Simulation summary

Compound  Space group  Theory  Remark  Total magnetic moment per atom [μB per atom]
AlSi2Se6  #122  r2SCAN+rVV10  the magnetic order is undecided  0.11
ZnMo3Te2Se2  #1  r2SCANh  -  0.00
aluminum hafnium molybdenum oxide (AlHfMo3O8)  #186  r2SCAN+U  -  0.00
Cu7Ag  Pmmm  DFT (r2SCAN)  -  0.00
IrPd2Ag intermetallic  #166  DFT (r2SCAN)  -  0.00
Li2Ga intermetallic  #63  DFT (r2SCAN)  -  0.00
LiNbO2  P63/mmc  r2SCAN+rVV10  -  0.00
NaLaMn2As2O  P4/nmm  DFT (r2SCAN)  -  0.00
SrWO4  P21/c  DFT (r2SCAN)  -  0.00
lanthanum copper oxide (LaCuO2)  #62  DFT (r2SCAN)  -  0.00
Ho2Cu2In  P4/mbm  DFT (r2SCAN)  4f moments left out  0.00
HfTaO3N  #8  DFT (r2SCAN)  -  0.00
CuPt-type InGaP2  -  DFT (r2SCAN)  -  0.00
manganese cobalt boride (Mn3CoB4)  #38  DFT (r2SCAN)  -  0.94
La3Ag3Bi4 intermetallic  #220  DFT (r2SCAN)  -  0.00
tin antimonide (SnSb2)  #164  r2SCAN+rVV10  -  0.00